Computed values

formula  symmetry  system  method  remark  distance between the W-C neighbours that the load stretches most (at 27.5% tensile strain) [Å]  distance between the W-C neighbours that the load stretches most (at 30% tensile strain) [Å]  distance between the W-C neighbours that the load stretches most (at 32.5% tensile strain) [Å]  distance between the W-C neighbours that the load stretches most (at 35% tensile strain) [Å]
WC  P-6m2  WC-type structure, under a constant hydrostatic tension of 2 GPa, in tension along [0001], other stresses relaxed, stress and strain counted from the hydrostatic state  r2SCAN  past the first instability in r2SCAN  2.429  2.451  2.474  2.497